First-principles data

InB2AlN4 in I-4 by r²SCAN (remark: without LO-TO splitting) => ω_max(Γ) 849 1/cm
CoSnF6 in R-3 by HSE (remark: without LO-TO splitting) => ω_max(Γ) 628 1/cm
stannite Cu2CdSiTe4 by LDA (remark: without LO-TO splitting) => ω_max(Γ) 360 1/cm
TiNiCo5 in P4/mmm by EAM (force field) (remark: doubtful: it relaxed to a cell whose proportions differ from the given one's by over 8%; without LO-TO splitting) => ω_max(Γ) 333 1/cm